Computed values

| Compound | Symmetry | Method | Remark | Electron effective mass [electron masses] |
|---|---|---|---|---|
| rhombohedral KCoSe2 | R3m, no. 160 | mBEEF | - | 0.49 |
| rhombohedral CaSr2Br6 | R-3m, no. 166 | LDA | - | 0.68 |
| rhombohedral RaPdCl6 | R-3m, no. 166 | optB86b-vdW | doubtful | 0.52 |
| Mg3CdO2S2 | C2 | r2SCAN | - | 0.27 |
| K2Tl2Se3S | Fmm2 | r2SCAN | - | 0.39 |
| CsHHfF6 | P1 | HSE06 | - | 0.61 |
| cubic BeO2 | Pa-3, no. 205 | r2SCAN | - | 1.71 |
| orthorhombic Ag3Cl2At | Imm2, no. 44 | r2SCAN+SOC | - | 0.20 |
| monoclinic Al2B2AsP3 | Pm, no. 6 | PBEsol | doubtful | 0.39 |
| Zr2TaNb5Se12 | P1 | PBEsol | - | 0.73 |
| rhombohedral ordered MgSn0.5Ge0.5S3 | R3, no. 146 | HSE06 | - | 0.20 |
| rhombohedral K2AgYI6 | R3, no. 146 | r2SCAN | - | 0.65 |
| orthorhombic Pb2SiS4 | Ama2, no. 40 | r2SCAN | - | 0.94 |
| BaCaSiS4 | P21/m | AM05 | - | 0.80 |
| In5AlAs6 | P-4m2 | TASK | - | 0.06 |
| monoclinic CuSbS4 | C2/c, no. 15 | LDA | doubtful: the gap is so narrow that the bands may be inverted | 0.63 |
| tetragonal Sr3STe2 | I4/mmm, no. 139 | PBEsol | - | 0.34 |
| tetragonal RbKS | P42/mmc, no. 131 | PBEsol | - | 0.34 |
| tetragonal ordered K0.5Na0.5MgBi | P4mm, no. 99 | PBEsol | doubtful: the gap is so narrow that the bands may be inverted | 0.03 |
| trigonal ordered Cs0.5Na0.5AgTe | P-3m1, no. 164 | PBEsol | - | 0.08 |
| CdAlAsTe | R3m | mBEEF | - | 0.11 |
| tetragonal Rb2ZnCl2Br2 | I4/mmm, no. 139 | LDA | - | 0.43 |
| tetragonal B7NAs6 | I-4m2, no. 119 | r2SCAN | - | 0.32 |
| KIBr2 | P63/mmc | LDA | - | 0.57 |
| tetragonal CsRbGeCl4 | I4mm, no. 107 | r2SCAN | - | 0.27 |
| trigonal ordered Ga0.625In0.375N | P3m1, no. 156 | r2SCAN | - | 0.11 |
| KLi2As | R3m | PBEsol | doubtful: the gap is so narrow that the bands may be inverted | 0.14 |
| monoclinic ordered Mg0.25Zn0.75Se0.5S0.25Te0.25 | Cm, no. 8 | PBEsol | - | 0.13 |
| monoclinic ordered Mg2In0.5Ga0.5NbN4 | Pm, no. 6 | r2SCAN | - | 1.33 |
| tetragonal BeAl2SiN4 | I-42m, no. 121 | PBEsol | - | 0.38 |
| monoclinic Au2SiS3 | Cc, no. 9 | optB88-vdW | - | 0.44 |
| cubic LiYPtSn | F-43m, no. 216 | AM05 | - | 1.14 |